DFT results

We ran r²SCAN+rVV10 on CrPSe4 (C2/m) and found that its electrons per atom (filled shells, Cr 3d) is 4.8, its band centre from the valence band top (filled shells, Cr 3d) is -2.15 eV, its electrons per atom (filled shells, P 3p) is 2.9, its electrons per atom (filled shells, Se 4p) is 4.4 and its band centre from the valence band top (filled shells, Se 4p) is -2.88 eV.
We ran r²SCAN+rVV10 on CsGeAsTe3 (P21/m) and found that its electrons per atom (filled shells, Cs 5p) is 6.0, its band centre from the valence band top (filled shells, Cs 5p) is -9.22 eV, its electrons per atom (filled shells, Ge 4s) is 1.7, its band centre from the valence band top (filled shells, Ge 4s) is -7.51 eV, its electrons per atom (filled shells, Ge 4p) is 2.3 and its band centre from the valence band top (filled shells, Ge 4p) is -3.53 eV.
We ran DFT-r2SCAN on K2ZnSb(SH)S3 (P-1) and found that its electrons per atom (filled shells, Sb 5p) is 2.6, its electrons per atom (filled shells, H 1s) is 0.5, its band centre from the valence band top (filled shells, H 1s) is -4.64 eV, its electrons per atom (filled shells, S 3p) is 5.0 and its band centre from the valence band top (filled shells, S 3p) is -1.75 eV.
When RbNa2PuF6 (R3) is calculated with r²SCAN+U, the electrons per atom (filled shells, Rb 4p) is 6.0, the band centre from the valence band top (filled shells, Rb 4p) is -10.58 eV, the electrons per atom (filled shells, Pu 6d) is 1.0, the band centre from the valence band top (filled shells, Pu 6d) is -5.43 eV, the electrons per atom (filled shells, Pu 5f) is 5.2 and the band centre from the valence band top (filled shells, Pu 5f) is -0.42 eV.
When hexagonal Laves phase Os2Tm is calculated with DFT-r2SCAN, the electrons per atom (filled shells, Tm 5d) is 2.2, the band centre from the Fermi level (filled shells, Tm 5d) is -2.80 eV, the electrons per atom (filled shells, Os 5d) is 6.9 and the band centre from the Fermi level (filled shells, Os 5d) is -3.13 eV.
We ran DFT-r2SCAN on Sn3Ta4Zr2C3 (C2/c) and found that its electrons per atom (filled shells, Sn 5p) is 2.8, its band centre from the Fermi level (filled shells, Sn 5p) is -3.82 eV, its electrons per atom (filled shells, C 2p) is 3.3 and its band centre from the Fermi level (filled shells, C 2p) is -4.73 eV.
We ran DFT-r2SCAN on In2PdBa3 (C2/c) and found that its electrons per atom (filled shells, Ba 5p) is 6.0, its band centre from the Fermi level (filled shells, Ba 5p) is -14.22 eV, its electrons per atom (filled shells, Pd 4d) is 9.6, its band centre from the Fermi level (filled shells, Pd 4d) is -2.62 eV, its electrons per atom (filled shells, In 5s) is 1.5 and its band centre from the Fermi level (filled shells, In 5s) is -5.27 eV.
We ran DFT-r2SCAN on Mn2ScGe2 (I4/mmm) and found that its electrons per atom (filled shells, Ge 4p) is 3.4 and its band centre from the Fermi level (filled shells, Ge 4p) is -3.51 eV.
When LaAsTe (P4/nmm) is calculated with r²SCAN+rVV10, the electrons per atom (filled shells, La 5d) is 2.1, the electrons per atom (filled shells, La 4f) is 0.2, the band centre from the Fermi level (filled shells, La 4f) is -1.35 eV, the electrons per atom (filled shells, As 4s) is 1.7, the band centre from the Fermi level (filled shells, As 4s) is -10.04 eV and the electrons per atom (filled shells, As 4p) is 3.4.
We ran DFT-r2SCAN on CaGeF6 (Fm-3m) and found that its electrons per atom (filled shells, Ge 4s) is 0.5, its band centre from the valence band top (filled shells, Ge 4s) is -6.41 eV, its electrons per atom (filled shells, Ge 4p) is 0.7, its band centre from the valence band top (filled shells, Ge 4p) is -3.66 eV, its electrons per atom (filled shells, F 2p) is 5.7 and its band centre from the valence band top (filled shells, F 2p) is -1.43 eV.
When Au3In2Sn (Immm) is calculated with DFT-r2SCAN, the electrons per atom (filled shells, Sn 5s) is 1.7, the band centre from the Fermi level (filled shells, Sn 5s) is -6.99 eV, the electrons per atom (filled shells, Sn 5p) is 2.5 and the band centre from the Fermi level (filled shells, Sn 5p) is -3.49 eV.
We ran DFT-r2SCAN on Ba2Sr6PdAu (Fm-3m) and found that its electrons per atom (filled shells, Ba 5p) is 6.0, its band centre from the Fermi level (filled shells, Ba 5p) is -14.90 eV, its electrons per atom (filled shells, Pd 4d) is 9.8, its band centre from the Fermi level (filled shells, Pd 4d) is -2.90 eV, its electrons per atom (filled shells, Au 5d) is 9.9 and its band centre from the Fermi level (filled shells, Au 5d) is -4.84 eV.
When Gd2Cl5 (P21/m) is calculated with r²SCAN+rVV10, the electrons per atom (filled shells, Gd 5d) is 1.6, the band centre from the valence band top (filled shells, Gd 5d) is -4.48 eV, the electrons per atom (filled shells, Gd 4f) is 7.0, the band centre from the valence band top (filled shells, Gd 4f) is -6.39 eV, the electrons per atom (filled shells, Cl 3p) is 5.4 and the band centre from the valence band top (filled shells, Cl 3p) is -5.07 eV.
We ran DFT-r2SCAN on Pr(HCO2)3 (R3m) and found that its electrons per atom (filled shells, Pr 5d) is 1.1, its band centre from the valence band top (filled shells, Pr 5d) is -3.61 eV, its electrons per atom (filled shells, H 1s) is 0.8, its band centre from the valence band top (filled shells, H 1s) is -5.38 eV, its electrons per atom (filled shells, C 2p) is 1.9 and its band centre from the valence band top (filled shells, C 2p) is -5.70 eV.
We ran DFT-r2SCAN on InAg5Mg3 (P63/mcm) and found that its electrons per atom (filled shells, Ag 4d) is 9.9, its band centre from the Fermi level (filled shells, Ag 4d) is -5.25 eV, its electrons per atom (filled shells, In 5s) is 1.3, its band centre from the Fermi level (filled shells, In 5s) is -6.13 eV, its electrons per atom (filled shells, In 5p) is 3.1 and its band centre from the Fermi level (filled shells, In 5p) is -3.39 eV.
When Ag5IrMg6 (Immm) is calculated with DFT-r2SCAN, the electrons per atom (filled shells, Ir 5d) is 8.8, the band centre from the Fermi level (filled shells, Ir 5d) is -2.15 eV, the electrons per atom (filled shells, Ag 4d) is 9.9 and the band centre from the Fermi level (filled shells, Ag 4d) is -5.40 eV.
We ran DFT-r2SCAN on MgCO3 (P321) and found that its electrons per atom (filled shells, C 2p) is 1.4, its band centre from the valence band top (filled shells, C 2p) is -6.01 eV, its electrons per atom (filled shells, O 2p) is 4.9 and its band centre from the valence band top (filled shells, O 2p) is -3.14 eV.
We ran r²SCAN+U on Ga4Mn2O9 (C2/c) and found that its electrons per atom (filled shells, O 2p) is 5.0 and its band centre from the valence band top (filled shells, O 2p) is -3.63 eV.
We ran DFT-r2SCAN on AgFeY2C (P4/mmm) and found that its electrons per atom (filled shells, Y 4d) is 2.1, its band centre from the Fermi level (filled shells, Y 4d) is -2.21 eV, its electrons per atom (filled shells, Fe 3d) is 6.7, its band centre from the Fermi level (filled shells, Fe 3d) is -2.34 eV, its electrons per atom (filled shells, Ag 4d) is 9.7 and its band centre from the Fermi level (filled shells, Ag 4d) is -5.20 eV.
We ran DFT-r2SCAN on SmCdGa (P-62m) and found that its electrons per atom (filled shells, Ga 4p) is 2.9 and its band centre from the Fermi level (filled shells, Ga 4p) is -2.05 eV.
When GaZn2Co (Pmmn) is calculated with DFT-r2SCAN, the electrons per atom (filled shells, Ga 4p) is 3.1 and the band centre from the Fermi level (filled shells, Ga 4p) is -4.42 eV.
When Zn2Pt3Ni (P4/mmm) is calculated with DFT-r2SCAN, the electrons per atom (filled shells, Ni 3d) is 8.7, the band centre from the Fermi level (filled shells, Ni 3d) is -2.06 eV, the electrons per atom (filled shells, Pt 5d) is 9.3, the band centre from the Fermi level (filled shells, Pt 5d) is -3.49 eV, the electrons per atom (filled shells, Zn 3d) is 10 and the band centre from the Fermi level (filled shells, Zn 3d) is -7.46 eV.
We ran r²SCAN+rVV10 on (NH4)4(UO2)2(C2O4)3(SCN)2·2H2O (P-1) and found that its electrons per atom (filled shells, U 6d) is 1.7, its band centre from the valence band top (filled shells, U 6d) is -4.24 eV, its electrons per atom (filled shells, U 5f) is 2.6, its band centre from the valence band top (filled shells, U 5f) is -2.27 eV, its electrons per atom (filled shells, C 2p) is 1.9 and its band centre from the valence band top (filled shells, C 2p) is -5.72 eV.
We ran DFT-r2SCAN on LiNbSeS (P-3m1) and found that its electrons per atom (filled shells, Nb 4d) is 4.2, its band centre from the valence band top (filled shells, Nb 4d) is -3.37 eV, its electrons per atom (filled shells, Se 4p) is 4.6, its band centre from the valence band top (filled shells, Se 4p) is -4.36 eV, its electrons per atom (filled shells, S 3p) is 4.7 and its band centre from the valence band top (filled shells, S 3p) is -4.58 eV.